{"compound": "Pca2_1 Hf₀.₅Zr₀.₅O₂ (111) slab in vacuum (5 cation layers)", "system": "c-axis polarization, plane-by-plane Hf/Zr alternation, 1 extra F⁻ on the + surface and as many F in place of O on the − surface per 45 Å² cell", "method": "r2SCAN+rVV10", "remark": "not checked against measurements", "average Bader charge per cation in cation layer 1 from the P+ surface [e]": 2.66, "average Bader charge per cation in cation layer 2 from the P+ surface [e]": 2.67, "average Bader charge per cation in cation layer 3 from the P+ surface [e]": 2.67, "average Bader charge per cation in cation layer 4 from the P+ surface [e]": 2.68, "average Bader charge per cation in cation layer 5 from the P+ surface [e]": 2.66}
{"compound": "Pca2_1 HfO₂ (101) slab in vacuum (8 cation layers)", "system": "P ∥ c, OH⁻(ads) on the P+ face and H⁺(ads) on the P− face, 1 of each per 36 Å² cell", "method": "r2SCAN+rVV10", "remark": "not checked against measurements", "average Bader charge per cation in cation layer 1 from the P+ surface [e]": 2.60, "average Bader charge per cation in cation layer 2 from the P+ surface [e]": 2.65, "average Bader charge per cation in cation layer 3 from the P+ surface [e]": 2.67, "average Bader charge per cation in cation layer 4 from the P+ surface [e]": 2.66, "average Bader charge per cation in cation layer 5 from the P+ surface [e]": 2.66, "average Bader charge per cation in cation layer 6 from the P+ surface [e]": 2.66}
{"compound": "slab model of the tetragonal ZrO₂ (100) surface (P42/nmc, free-standing, 8 cation layers)", "system": "indices for (a, b, c) = (3.6, 3.6, 5.2) Å, 1 HF(ads) per 37 Å² on each side", "method": "r2SCAN+rVV10", "remark": "not checked against measurements", "average net cation charge from Bader analysis in cation layer 1 from the surface, mean of both surfaces [e]": 2.66, "average net cation charge from Bader analysis in cation layer 2 from the surface, mean of both surfaces [e]": 2.69, "average net cation charge from Bader analysis in cation layer 3 from the surface, mean of both surfaces [e]": 2.68, "average net cation charge from Bader analysis in cation layer 4 from the surface, mean of both surfaces [e]": 2.69}